| compound | symmetry | case | functional | remark | result |
|---|---|---|---|---|---|
| Al₂O₃ on InGa₃Zn₂O₈ (both amorphous) | - | O atom (bonded to 1 Ga at 1.90 Å, 2 Zn at 1.97 Å and 1 In at 2.20 Å; 5.8 Å into the amorphous InGa3Zn2O8 from the interface) in a stack | PBEsol ΔSCF on HSE06 geometries | atoms' shifts narrowly missed their lab check; one small model of the interface | core-level shift (CLS) of O 1s from its mean binding energy at interior sites of the amorphous InGa₃Zn₂O₈ -0.10 eV; initial-state component of the oxygen 1s chemical shift from the mean peak position inside the amorphous InGa₃Zn₂O₈ -0.01 eV; total minus initial-state O 1s core-level shift (both relative to the mean line inside the amorphous InGa₃Zn₂O₈) -0.09 eV |
| low-density non-crystalline InGaZnO₄ (mass density 5.24 g/cm³) | - | O atom (neighbours Zn at 1.90 Å (which has 3 O), Zn at 1.90 Å (3 O), Zn at 1.95 Å (4 O); 2.81 Å from the defect) at an O vacancy holding one H (charge +1; as H on metal; the missing O was bonded to 1 In and 2 Zn; nearest metals In at 1.9 Å, Zn at 2.2 Å, Zn at 2.3 Å, Zn at 3.3 Å and In at 4.1 Å) | HSE06 ΔSCF on r2SCAN geometries | not checked against measurements; a learned potential made the glass; includes a lasting rearrangement of the glass; without the cell's charged background, about 0.2 eV higher per unit of positive charge | O 1s chemical shift in binding energy, referenced to the average of all O sites in the defect-free film -0.36 eV |
| HfO₂ on Al₂O₃ (both amorphous) | - | O atom (bonded to 3 Hf at 2.05 to 2.19 Å; 5.0 Å from the defect's centre; 4.3 Å into the amorphous HfO2 from the interface) at an O vacancy (charge +2; 1.7 Å into the amorphous HfO2 from the interface) in a stack | HSE06 ΔSCF | atoms' shifts narrowly missed their lab check; one small model of the interface; includes a wider rearrangement of the stack | O 1s core-level shift with respect to the mean binding energy in the interior of a-HfO₂ without the defect 0.79 eV |
| a-InZnO (In:Zn = 1:2) | - | O atom (of a hydroxyl; neighbours Zn at 1.99 Å (which has 4 O), Zn at 2.13 Å (4 O), In at 2.29 Å (6 O); H at 0.989 Å; 0.99 Å from the defect) at interstitial H (charge +1; as a hydroxyl; nearest metals Zn at 2.5 Å, Zn at 2.5 Å, In at 2.7 Å, In at 2.9 Å and Zn at 3.1 Å) | LAK ΔSCF on r2SCAN geometries | a learned potential made the glass; includes a lasting rearrangement of the glass; without the cell's charged background, about 0.2 eV higher per unit of positive charge | O 1s chemical shift in binding energy, referenced to the average of all O sites in the defect-free film 2.00 eV |
| hydroxyl-covered monoclinic HfO₂(1̄11) with OH densities of 2.3 nm⁻² (terminal) and 2.3 nm⁻² (bridging) | - | O atom (in C3H9HfO3; bonded to C and Hf) of the adsorbed product of the step O-H* + Hf(OMe)4 → O-Hf(OMe)3* + MeOH, areal coverage of 0.76 per square nanometer | HSE06 ΔSCF on r2SCAN+rVV10 geometries | not checked against measurements; the product may have lower forms | binding-energy shift ΔE_b of the O 1s photoemission peak, with O attached to C and Hf in gaseous hafnium(IV) methoxide as the reference -0.11 eV |
| atomistic model 2 of SiO₂ on the (001) surface of silicon | - | O atom (bonded to 2 Si at 1.62 Å with an angle of 139°; 5.4 Å into the amorphous SiO2 from the interface) in a stack | r2SCAN ΔSCF on HSE06 geometries | atoms' shifts narrowly missed their lab check; one small model of the interface | core-level shift (CLS) of O 1s from its mean binding energy at interior sites of the amorphous SiO₂ 0.07 eV |
| alpha-quartz SiO₂ | No. 154 | complex of Si-site C and H in an interstitial position, charge -1, atom: O with 1 Si at 1.55 Å, 1.7 Å from the defect | r2SCAN ΔSCF | such values missed their lab check | ΔBE(O 1s) vs. defect-free bulk -4.59 eV; initial-state O 1s binding-energy shift with respect to the pristine crystal -3.98 eV; final-state contribution to the O 1s core-level shift relative to the perfect crystal -0.61 eV |
| amorphous In-Ga-Zn oxide (In:Ga:Zn = 1:2:1) | - | O atom (neighbours Ga at 1.83 Å (which has 4 O), Ga at 1.86 Å (5 O), In at 2.13 Å (5 O)), defect-free, quenched sample 3 | HSE06 ΔSCF on r2SCAN geometries | not checked against measurements; a learned potential made the glass | O 1s chemical shift in binding energy, referenced to the average of all O sites in the defect-free film 0.48 eV |